compound  space group  system  theory  remark  net spin on the atom (in its Voronoi cell) [electrons]
diamond cubic Si  Fd-3m  Sn on Si's site next to a vacancy of Si, charge +1, spin 1/2, about C2h symmetry, nucleus: Si with 3 Si at 2.34 to 2.39 Å and 1 Sn at 2.89 Å, 3.86 Å from the atom with the most spin, mean of 4 alike  DD-PBE0 on HSE06 geometries  sensitive to the k-mesh  0.048